formula & symmetry & functional & result \\
\hline
V2CH & I41/amd & r2SCAN & density 5.63 g/cm³; states at Fermi level 0.565 per eV per atom \\
Ba4Pd6Sb17 & I-43m & r2SCAN & density 6.44 g/cm³; energy above competing phases 270 meV/atom; cohesive energy 3.17 eV/atom; states at Fermi level 0.58 per eV per atom \\